Simulation summary

At the DFT-HSE06 level, In on the Si site (InSi) in orthorhombic silicon carbodiimide nitride (Aea2, orthorhombic) shows a distance from the In atom to its nearest neighbour, N (charge 0) of 2.02 Å, a displacement of the In atom from the lattice site (charge 0) of 0.47 Å, a distance from the In atom to its nearest neighbour, N (charge -1) of 2.05 Å, a displacement of the In atom from the lattice site (charge -1) of 0.35 Å, a distance from the In atom to its nearest neighbour, N (charge -3) of 2.32 Å and a displacement of the In atom from the lattice site (charge -3) of 0.99 Å.
At the DFT-HSE06 level, In on the Al site (InAl) in monoclinic ordered Ga0.125Al0.875N (Cm, monoclinic) (ordered-alloy cell, site 2a, N coordination number 4, mean interatomic distance to these N atoms 1.90 Å) shows a distance from the In atom to its nearest neighbour, N (charge 0) of 2.09 Å and a displacement of the In atom from the lattice site (charge 0) of 0.01 Å.